First-principles data

Zn4V2O9 (P21), Sn on V's site; r2SCAN, against HSE06's band edges; donor CTL below the CB minimum 3.34 eV; acceptor charge transition level referenced to the VBM 0.72 eV; deepest defect level measured from the nearest band edge 0.72 eV; defect PL peak position 2.64 eV; classical carrier capture barrier ΔEb 2.73 eV
Nb4AlC3 (P63/mmc); r²SCAN; density 6.95 g/cm^3; signed distance to the hull of all other phases (positive above) 10 meV/atom; cohesive energy (E_coh) 7.17 eV/atom; N(EF) 0.28 per eV per atom; vs observed: density = 7.06 g/cm³ (theoretical density from lattice parameters)